{"formula": "crystalline SiO2 in the α-cristobalite form, (101) face, with 4.9 F atoms/nm²", "case": "etch step (*O)2SiF2 + F(g) → (*O)SiF3 + *O• (F• breaking the Si-O back bond, from the Si side; once the site has reacted with 1 HF), 1.63 nm² supercell", "xc": "r²SCAN+rVV10", "remark": "this method missed its lab check on barriers; no saddle was found; semilocal DFT tends to lower or remove radicals' barriers; the barrier from the intact adsorbed state is unknown", "forward activation energy, relative to the initial state (IS) [eV]": 0.00}
{"formula": "(111)-oriented silicon in which every top surface atom carries one H atom", "case": "etch step (*Si)Si(OH)3 + HCl(g) → *SiH + SiCl(OH)3(g) (HCl breaking the last Si-Si back bond), cell area 1.15 nm²", "xc": "HSE06-D3(BJ)//r²SCAN+rVV10 with a CCSD(T) cluster correction", "remark": "r2SCAN+rVV10 missed its lab check on barriers", "barrier height ΔE‡ above the adsorbed pre-reaction complex [eV]": 1.57, "ΔETS vs. isolated reactants [eV]": 1.24, "reverse barrier from the adsorbed products [eV]": 2.26}